| compound | functional | calculated largest gap near EF [eV] | calculated ε(lowest unoccupied) − ε(highest occupied) [eV] | experiment |
|---|---|---|---|---|
| 15R-CSi | RPBE | 1.966 | 1.966 | band gap = 3.0 eV (15R, indirect) |